DFT results

With r²SCAN+rVV10, we obtain for the (0001) facet of TbLi₃Te₃ (No. 148) a surface formation energy of 0.3 J/m².